Calculated properties

When GaSb2S4Cl (space group P21/m) is calculated with r²SCAN+rVV10, the ΔHf is -0.57 eV/atom.

When Nb2CSe2 (space group P-3c1) is calculated with r²SCAN+rVV10, the ΔHf is -0.92 eV/atom.

We ran r2SCAN meta-GGA on LuAlO3 (space group P63/mmc) and found that its ΔHf is -3.53 eV/atom.

We ran DFT (PBEsol) on Au2CuZr6 (space group Fmmm) and found that its ΔHf is -0.33 eV/atom.

We ran r2SCAN meta-GGA on Hg4Zr11N10 (space group R-3m) and found that its ΔHf is -1.56 eV/atom.

When SnGeO3 (space group R-3) is calculated with r²SCAN+rVV10, the ΔHf is -1.72 eV/atom.

We ran r²SCAN+rVV10 on Pd5Bi2Te2 (space group P-6m2) and found that its ΔHf is -0.27 eV/atom.

When V4AlO8 (space group R3m) is calculated with r²SCAN+U, the ΔHf is -2.57 eV/atom.

We ran r²SCAN+rVV10 on hafnium silicon selenide (space group I4/mmm) and found that its ΔHf is -1.03 eV/atom.

When AlInO3 (space group Pna21) is calculated with r2SCAN meta-GGA, the ΔHf is -2.50 eV/atom.

When Ni3Cu2Be4Bi (space group P4/nmm) is calculated with r2SCAN meta-GGA, the ΔHf is -0.25 eV/atom.

We ran r²SCAN+rVV10 on Pd2CsS3 (space group R-3m) and found that its ΔHf is -0.75 eV/atom.

When NbMg8Sb3N12 (space group P2) is calculated with r2SCAN meta-GGA, the ΔHf is -0.68 eV/atom.

We ran r²SCAN+rVV10 on VLiSiS3 (space group P-31m) and found that its ΔHf is -1.17 eV/atom.

We ran r2SCAN meta-GGA on PtLi (space group P-6m2) and found that its ΔHf is -0.64 eV/atom.

We ran r²SCAN+rVV10 on MgZn4O5 (space group P42/m) and found that its ΔHf is -1.88 eV/atom.

We ran r2SCAN meta-GGA on Co2TiScSi2 (space group P21/c) and found that its ΔHf is -0.76 eV/atom.

We ran r2SCAN meta-GGA on YAgO2 (space group R-3m) and found that its ΔHf is -2.49 eV/atom.

We ran r2SCAN meta-GGA on SnTbGe (space group Cmcm) and found that its ΔHf is -0.70 eV/atom.

When Pt2Li (space group P-3m1) is calculated with r²SCAN+D4, the ΔHf is -0.38 eV/atom.

We ran r2SCAN meta-GGA on TcY7Si8O28 (space group P1) and found that its ΔHf is -3.31 eV/atom.

When MnSc2O4 (space group Fd-3m) is calculated with r²SCAN+U, the ΔHf is -3.38 eV/atom.

Experimentally, KVO3 (orthorhombic, Pbcm) has a formation enthalpy of -1170 kJ/mol. When potassium metavanadate (space group Cm) is calculated with r2SCAN meta-GGA, the ΔHf is -2.48 eV/atom.

We ran vdW-DF-cx on CsSi3BP4 (space group Pbcm) and found that its ΔHf is -0.32 eV/atom.